Calculated properties

We ran HSE06 on r2SCAN geometries on a Zn atom (bonded to 4 O at 1.92 to 2.03 Å) in amorphous form of InGaZnO4 (pristine, quenched model 5) (remark: such values missed their lab check; a learned potential made the glass) and found that its ⁶⁷Zn quadrupole coupling constant (C_Q) is 15.1 MHz.